Calculations on NbCr2C2N [Amm2] with rMS-RPBEl yield a cell volume per atom of 9.2 Å³/atom.